Simulation summary

Pd3Bi2 (No. 187) | DFT (LDA) | calculated band gap: 0.00 eV
BiNb3SbTe5 (No. 42), temperature: 600, bands: hse06, carriers: holes, doping: 19 | AMSET without the carriers' screening of phonons (r2SCAN's bands fitted to HSE06's, with spin-orbit coupling) | mobility of holes at 600 K by AMSET: 67 cm²/(V s) | mobility of holes at 600 K by AMSET along the second-best axis: 63 cm²/(V s) | share of polar phonons in the pure crystal's scattering of holes at 600 K: 89 % | rate at which polar phonons scatter holes in the pure crystal at 600 K: 20.3 per ps | mobility with 10¹⁹ holes per cm³ at 600 K by AMSET: 53 cm²/(V s) | conductivity with 10¹⁹ holes per cm³ at 600 K by AMSET: 85 S/cm
CoMn5N4 (No. 123) | DFT (r2SCAN) | largest atomic moment: 3.40 μB | magnetisation: 0.22 T | size of the spin polarisation at Fermi level: 5 % | lead of parallel spins over the best other order: -152 meV per magnetic atom
La8As2O8Se (No. 12) | r2SCAN+rVV10 | bulk modulus: 68 GPa